Simulation summary

## wurtzite ZnO (space group P63mc), Pd on Zn's site, charge +1, spin 3/2, about C3v symmetry, nucleus: Zn with 4 O at 1.96 to 2.01 Å, 3.29 Å from the atom with the most spin, mean of 3 alike
hybrid DFT (HSE06) results
remark: the isotropic part lacks core polarization
isotropic ⁶⁷Zn hyperfine coupling a: -1.64 MHz
axial ⁶⁷Zn hyperfine coupling b (A∥ = a + 2b): -0.24 MHz